Computed values

Within r²SCAN+U, CsAg2PuBr6 (P-1, #2) is found to have a net magnetic moment μ of 0.5 Bohr magnetons per atom.
Within r²SCAN+U+rVV10, Sr2CuCl6 (P21/c, #14) is found to have a net magnetic moment μ of 0.1 Bohr magnetons per atom.
Within DFT (r2SCAN), Ti2FePdCu2Al2 (P-4m2) is found to have a net magnetic moment μ of 0.0 Bohr magnetons per atom.
Sr2MnPd3Sn4 (P-4m2, #115) was studied in DFT (r2SCAN), where its net magnetic moment μ equals 0.0 Bohr magnetons per atom.
Within r²SCAN+U, CuPtSbO6 (C2/c, #15) is found to have a net magnetic moment μ of 0.0 Bohr magnetons per atom.
Fe(HF2)F2 (C2/c, #15) was studied in r²SCAN+U+rVV10, where its net magnetic moment μ equals 0.0 Bohr magnetons per atom.
Sc2MoMn3 (C2/m, #12) was studied in DFT (r2SCAN), where its net magnetic moment μ equals 0.0 Bohr magnetons per atom.
YbCd3O4 (Cmmm, #65) was studied in DFT (r2SCAN), where its net magnetic moment μ equals 0.1 Bohr magnetons per atom.
Within DFT (r2SCAN), YNbFe4 (F-43m, #216) is found to have a net magnetic moment μ of 1.2 Bohr magnetons per atom.
Within DFT (r2SCAN), Li2UZr2Se6 (C2/m) is found to have a net magnetic moment μ of 0.0 Bohr magnetons per atom.
Within DFT (r2SCAN), Ba3Ru2O9 (R-3c, #167) is found to have a net magnetic moment μ of 0.3 Bohr magnetons per atom.
Within r²SCAN+U, Ba3Nb2VO9 (P-3m1, #164) is found to have a net magnetic moment μ of 0.0 Bohr magnetons per atom.